At the r2SCAN level, a neutral O vacancy in InB3O6 (space group Ibam) (O-rich) shows a defect formation enthalpy ΔH_f of 5.2 eV.
At the r2SCAN level, a neutral missing Cu atom (VCu) in CaCu2S2 (space group P-3m1) (Cu-rich) shows a defect formation enthalpy ΔH_f of 0.1 eV.
At the r²SCAN+rVV10 level, a neutral missing Ge atom (VGe) in Zn2GeTe4 (space group I-42m) (Ge-rich) shows a defect formation enthalpy ΔH_f of 1.2 eV.
According to r2SCAN, a neutral missing Pt atom (VPt) in Mg3Pt (space group P63/mmc) (Pt-rich) has a defect formation enthalpy ΔH_f of 3.0 eV.
According to r²SCAN+rVV10, a neutral missing Ag atom (VAg) in ordered AgInTe0.5Se1.5 (space group C2) (Ag-rich) has a defect formation enthalpy ΔH_f of 0.6 eV.
According to r2SCAN, a neutral O vacancy in Ac2RuO6 (space group P21/c) (O-rich) has a defect formation enthalpy ΔH_f of 0.7 eV.
According to r2SCAN, a neutral N vacancy in Ti3TaN2 (space group Cmcm) (N-rich) has a defect formation enthalpy ΔH_f of 3.9 eV.
At the r2SCAN level, a neutral N vacancy in YThN2 (space group P4/mmm) (N-rich) shows a defect formation enthalpy ΔH_f of 4.2 eV.
At the r2SCAN level, a neutral Pd vacancy in Sm2PdGa3 (space group Cm) (Pd-rich) shows a defect formation enthalpy ΔH_f of 2.3 eV.
At the r2SCAN level, a neutral Ba vacancy in RbBaPO4 (space group Pnma) (Ba-rich) shows a defect formation enthalpy ΔH_f of 10.6 eV.
According to r²SCAN+rVV10, a neutral Se vacancy in Ag2HgGeTe2Se2 (space group C2) (Se-rich) has a defect formation enthalpy ΔH_f of 1.4 eV.
According to r2SCAN, a neutral missing Ni atom (VNi) in Ni4Ga3Si (space group Im-3m) (Ni-rich) has a defect formation enthalpy ΔH_f of 0.3 eV.